Computed values

At the LDA level, NaAlSbH [P63mc, #186] shows a calculated VBM–CBM gap of 1.49 eV.